vanadium tetraphosphide [C2/c, No. 15], +1.5% equibiaxial strain in (100), other strain components zero
functional: DFT (r2SCAN)
average nearest-neighbour interatomic distance: 2.244 Å
shortest V–neighbor distance in the first coordination shell: 2.359 Å
distance from V to its farthest first-shell neighbor: 2.448 Å

Sc2Au4Cd3 [P-3m1, No. 164]
functional: PET-MAD-S 1.6 (machine-learned potential)
C44: 15.97 GPa
VRH Poisson's ratio: 0.410
polycrystalline longitudinal elastic wave velocity v_l: 3.015 km s⁻¹
aggregate shear-wave velocity V_S: 1.178 km s⁻¹
θ_D from elastic constants: 148.1 K